DFT results

RPBE gives Cl substituting for Sc at the Σ11 (113)[1-10] symmetric tilt grain boundary in L12 Al3Sc (0.9 solute atoms per nm²) (remark: not checked against measurements) a segregation energy at the most favourable site relative to the corresponding bulk Al3Sc site, negative if bound of -1.42 eV.